DFT results

| formula | space group | system | functional | magnetization M [Bohr magnetons per atom] |
|---|---|---|---|---|
| trimanganese silicide | P6_3/mmc | on the lattice of Mn3Ge | PBEsol | 1.12 |